Computed values

When SrNiGe [Pnma] is calculated with DFT (r2SCAN), the elastic stiffness constant C44 is 35.4 GPa, the elastic stiffness constant C55 is 27.2 GPa and the elastic stiffness constant C66 is 13.0 GPa.

When MgMn4Si8O22 [P1] is calculated with r2SCAN+U, the elastic stiffness constant C11 is 179 GPa, the elastic stiffness constant C12 is 43.4 GPa, the elastic stiffness constant C13 is 45.8 GPa, the elastic stiffness constant C22 is 136 GPa, the elastic stiffness constant C23 is 42.5 GPa and the elastic stiffness constant C33 is 190 GPa.